We ran HSE06 on r2SCAN geometries on an O atom (bonded to 2 In and 2 Zn; 3.17 Å from the defect) at interstitial H (charge +1; as a hydroxyl; nearest metals Ga at 2.5 Å, In at 2.7 Å, In at 2.8 Å, Ga at 3.1 Å and In at 3.1 Å) in amorphous form of InGaZnO$_4$ (remark: such values missed their lab check; a learned potential made the glass) and found that its ¹⁷O C_Q is -3.43 MHz.